When an O atom (neighbours Ga at 1.91 Å (which has 3 O), Zn at 1.92 Å (3 O), Zn at 2.04 Å (4 O), Zn at 2.33 Å (5 O); 3.12 Å from the defect) at an O vacancy holding one H (charge 0; as H on metal; the missing O was bonded to 1 Ga and 2 Zn; nearest metals Ga at 1.8 Å, Zn at 1.9 Å, Zn at 1.9 Å, Zn at 3.2 Å and Zn at 3.3 Å) in amorphous Ga-Zn-O with Ga:Zn = 1:5 is calculated with DFT (r2SCAN) (remark: a learned potential made the glass; it may ionize in a larger cell; this form is never the stable one in HSE06), the s-projected atomic spin population (PAW sphere) is 0.010 electrons and the α minus β p-electron population in the atom's PAW sphere is 0.058 electrons.

When Pt migration by the vacancy mechanism in RhSi (Pnma) (on Si's site, paired with a vacancy of Si, axes b < a < c) is calculated with RPBE on r2SCAN geometries (remark: not checked against measurements), the vacancy–solute binding energy, positive for attraction is 0.48 eV.

We ran PBEsol on rescaled r2SCAN geometries on a free-standing 0.79 nm thick (10-10) film of NbSi2 (P6222) (11 atomic layers, both faces Si-terminated and cut 0.66 Å above the next Si layer, 300 K, current along [0001]) (remark: not checked against measurements) and found that its G_ball/W (ΔE_F = -0.2 eV) is 4.66 G₀/nm, its G_ball/W (ΔE_F = -0.1 eV) is 2.95 G₀/nm, its G_ball/W (ΔE_F = +0.1 eV) is 3.64 G₀/nm and its G_ball/W (ΔE_F = +0.2 eV) is 3.69 G₀/nm.

When the reaction Ir(MeCp)(cod)* + O* → Ir(cyclo[C(CH2)CHCHCHCH])(cod)* + OH* on Ir(111) precovered with 7.4 O per nm² (1.61 nm² cell, cod: 1,5-cyclooctadiene) is calculated with rev-vdW-DF2 (remark: the barrier may be too high, as the path starts above the reactants' lowest state), the r(C···H) of the scissile bond in the transition structure is 1.27 Å, the r(H···O) of the newly forming bond in the transition structure is 1.31 Å, the magnitude of the imaginary frequency at the transition state in the rigid-slab approximation is 995 cm⁻¹, the Bader charge on the adsorbate in the transition state (net) is 0.11 e and the ZPE correction to the forward barrier is -0.11 eV.

When an Y-for-Ir substitution (Y_Ir) in IrO₂ (P4₂/mnm, tetragonal) is calculated with DFT (r2SCAN) (remark: not checked against measurements), the heat of solution of yttrium (references: bulk Y and bulk Ir) is -5.71 eV.

We ran RPBE//r2SCAN+rVV10 on the clean Au(111) surface after uptake of 13.7 Cl atoms/nm² (0.87 nm² surface cell) (remark: a rebuilt layer, which a real surface needn't reach; r2SCAN+rVV10 missed its lab check on level shifts) and found that its electronic work function is 7.26 eV and its ΔΦ relative to the unmodified surface is 2.27 eV.

We ran r2SCAN + T-matrix and Boltzmann transport on Cu at an interstitial site (Cuᵢ) in diamond (C) (q = -2, 1 unpaired spin, defect density 1e20 cm⁻³, without phonon-carrier scattering) (remark: this method missed its lab check on dopants that give free carriers; leaves out scattering by the defect's spin or reorientation) and found that its mean phonon relaxation rate due to defect scattering at 4 THz is 270 ns⁻¹, its mean phonon relaxation rate due to defect scattering at 6 THz is 39 ns⁻¹, its mean phonon relaxation rate due to defect scattering at 8 THz is 430 ns⁻¹, its mean phonon relaxation rate due to defect scattering at 12 THz is 140 ns⁻¹, its mean phonon relaxation rate due to defect scattering at 16 THz is 200 ns⁻¹ and its mean phonon relaxation rate due to defect scattering at 24 THz is 200 ns⁻¹.

We ran optB88-vdW//rev-vdW-DF2 on MoO₂F₂ on Al-precovered Mo(110) (14.3 Al/nm²) (surface cell area 1.12 nm²) (remark: the same calculation in rev-vdW-DF2 missed its lab check on clean surfaces; an adsorbed state may be short-lived; it may split as it lands) and found that its surface binding energy of the adsorbate, E_b (negative if bound) is -3.51 eV and its adsorption energy relative to that on the clean surface (positive = destabilized) is 0.57 eV.

When the reaction O-WF5* + H2O → O-WF4(OH)* + HF (co-reactant's ligand exchange; following O-H* + WF6 → O-WF5* + HF; the grafted W is bonded to one O of the surface) on hydroxylated α-phase Al₂O₃(0001) at 15.3 bridging OH per nm² (1.37 nm² supercell) is calculated with transition-state theory on RPBE//r2SCAN+rVV10 (remark: r2SCAN+rVV10 missed its lab check on barriers), the base-10 logarithm of the forward reaction rate constant (s⁻¹) from the adsorbed complex at 300 °C is 1.6 and the base-10 logarithm of the forward reaction rate constant (s⁻¹) from the adsorbed complex at 400 °C is 2.9.

When the reactant complex of the gas-phase ligand exchange Cu(iPr-amd) + SiCl4 → CuCl + SiCl3N(C(CH3)(NCH(CH3)2))(CH(CH3)2) (singlet; iPr-amd: N,N'-diisopropylacetamidinate) is calculated with PW6B95-D3(BJ)//ωB97X-D3(BJ) (remark: not checked against measurements), the ΔH_298 with respect to the isolated reactants is -57.6 kJ mol⁻¹.

We ran LAK on r2SCAN geometries on a Zn atom (bonded to 5 O; 3.33 Å from the defect) at interstitial H (charge +1; as a hydroxyl; nearest metals Ga at 2.2 Å, Ga at 2.4 Å, Zn at 2.5 Å, In at 3.0 Å and In at 3.0 Å) in amorphous In-Ga-Zn oxide (In:Ga:Zn = 3:2:1) (remark: such values missed their lab check; a learned potential made the glass) and found that its ⁶⁷Zn quadrupole coupling C_Q (eQV_zz/h) is -31.3 MHz.

When a single Mn atom adsorbed on Pt(111) is calculated with r2SCAN+rVV10 (remark: the program warned about an electronic state), the ΔE_hcp-fcc is -0.017 eV.

When Mg at an interstitial site (Mgᵢ) in ordered Ga₀.₅Al₀.₅Sb (P4̄m2, tetragonal) (ordered phase of the alloy) is calculated with hybrid DFT (HSE06) (remark: a lower state may be missing; the guest may have taken a host atom's site; spin-orbit coupling matters here, and is left out; this method missed its lab check), the charge-state transition level (2+/0) referenced to the VBM is 0.50 eV and the charge-state transition level (2+/0) under the CBM is 0.60 eV.

We ran hybrid DFT (HSE06) on a vanadium-for-Zr substitution in m-O₂Zr (charge +2, spin 1/2, about C1 symmetry, nucleus: Zr with 7 O at 2.03 to 2.23 Å, 2.22 Å from the atom with the most spin) (remark: a lower, rearranged state exists) and found that its net unpaired spin inside the atomic Voronoi polyhedron is -0.011 electrons, its s-projected spin magnetization within the atom's PAW sphere is -0.002 electrons, its net p-electron spin within the atom's projector augmented-wave sphere is -0.001 electrons and its N_d↑ − N_d↓ in the atom's PAW sphere is -0.008 electrons.

When a Pt-for-In substitution (Pt_In) in zinc-blende InP (charge +1, spin 1, about Cs symmetry, nucleus: Pt with 4 P at 2.32 to 2.36 Å, part of the defect and with the most spin) is calculated with PBEsol on HSE06 geometries (remark: transition-metal guests' couplings missed their lab check; the ground state is unsure; much of the isotropic part may be the PAW potential's error; the orbital term is left out, and may be large), the isotropic hfcc for ¹⁹⁵Pt is -257 MHz.

When an In atom (bonded to 5 O and 1 H; to 6 O without the defect; 1.98 Å from the defect) at an O vacancy holding one H (charge +1; as H on metal; the missing O was bonded to 3 In; nearest metals In at 2.0 Å, In at 2.1 Å, In at 2.3 Å, Zn at 2.8 Å and Ga at 3.3 Å) in amorphous indium gallium zinc oxide with an atomic ratio of In:Ga:Zn = 3:1:1 is calculated with LAK on r2SCAN geometries (remark: such values missed their lab check, which had only other elements; a learned potential made the glass; includes a lasting rearrangement of the glass), the ¹¹⁵In NMR quadrupolar coupling parameter C_Q is -185 MHz.

When the reaction AlH2(Cp)* → AlH(Cp)* + H* on Al-terminated D023-ZrAl3(110) is calculated with r2SCAN+rVV10//rev-vdW-DF2 (remark: the same calculation in rev-vdW-DF2 missed its lab check), the transition-state energy relative to the adsorbed reactant is 0.43 eV and the apparent activation barrier, referenced to the gas-phase reactant is -2.24 eV.

We ran PBE0-D3(BJ)/SMD//B3LYP-D4 with 12 explicit outer waters on the one-electron reduction of [WOCl₂(OH)(H₂O)₂] to [WCl₂(OH)₂(H₂O)₂] in water with uptake of one H⁺ (remark: the method's mean absolute error on like measurements is 0.19 V) and found that its standard redox potential (vs. SHE) is -0.57 V.

We ran dielectric-dependent r2SCAN hybrid on r2SCAN geometries on substitutional Na on the Ga site at a pure-edge threading dislocation (b = a) in GaN (P6₃mc, hexagonal) (Burgers vector 1/3⟨11-20⟩, line along [0001], glide plane (1-100), core structure: 8 ring, one defect per 10.4 Å of line) (remark: the same calculation in r2SCAN missed its lab check in Si; the clean core has a lower form, which was corrected for; the core shifts or is rebuilt, so it depends on the defects' spacing) and found that its defect–dislocation binding energy at midgap E_F, q = -1 at the core and q = -2 in the bulk, positive for attraction is 2.76 eV.

We ran rev-vdW-DF2 on the reaction AlH3(N(CH3)3)* → AlH3* + N(CH3)3* on Ru(0001) precovered with 2.5 acac per nm² (1.59 nm² cell, acac: acetylacetonate) (remark: this method missed its lab check on clean surfaces' barriers; the barrier may be too high, as the path starts above the reactants' lowest state; only an estimate, as no saddle converged) and found that its transition-state energy relative to the adsorbed reactant is 2.10 eV and its apparent activation barrier, referenced to the gas-phase reactant is -1.14 eV.

We ran r2SCAN + one-dimensional multiphonon theory with HSE06 coupling on a C–Sn defect pair (C_O–Sn_Hf) in monoclinic HfO₂ (P2₁/c, monoclinic) (4-coordinate O site, mean O–Hf bond length 2.20 Å, spin-only moments 2 μB (charge 0) and 1 μB (charge -1), charge 0 in a higher-lying local minimum) (remark: one charge is never the lowest (negative U); other routes probably dominate; such values missed their lab check badly, and real capture can be far faster) and found that its direct non-radiative multiphonon capture cross-section for electrons at 300 K, defect initially in charge state 0 is 1.4e-22 cm².

We ran r2SCAN+rVV10 on Ge(111):Cl with one Cl on every top-layer Ge atom, plus 4.8 adsorbed Cl per nm² (1.25 nm² surface cell) (remark: a rebuilt layer, which a real surface needn't reach; this method missed its lab check on level shifts) and found that its E_HOMO of the slab's top half (vs. vacuum level) is -6.39 eV and its lowest unoccupied state in the upper half of the slab, referenced to the vacuum level is -5.60 eV.

When a regular Ge-Ge bond with added NH near the interface of nitrided GeO2 on Ge(001) (z = 1.1 Å into Ge, with z = 0 at interface 2) is calculated with hybrid DFT (HSE06) (remark: one site in one model; a lower structure may be missing; the defect moves or rebonds away from this site; not checked against measurements), the NH binding energy (positive = bound) vs. the free radical, charge state 0 before and after is 3.47 eV, the NH binding energy (positive = bound), free-radical reference, Fermi level at the top of the Ge valence band is 3.47 eV, the NH binding energy vs. the free radical, positive when bound, E_F at Ge mid-gap is 3.47 eV and the energy to remove the bound NH as a free radical, with E_F at the CBM of Ge is 3.47 eV.

When a Se-for-As substitution (Se_As) in ordered AlSb₀.₅As₀.₅ (P4̄m2, tetragonal) (chemically ordered alloy, growth conditions giving the lowest formation energy, Δμ(Se) = -1.65 eV, Δμ(As) = -1.22 eV with respect to elemental Se and As) is calculated with r2SCAN+rVV10 with HSE06 band edges (remark: not checked against measurements), the defect formation energy of the +1 charge state for E_F at the valence band edge is -0.51 eV and the formation energy for E_F in the middle of the band gap is 0.15 eV.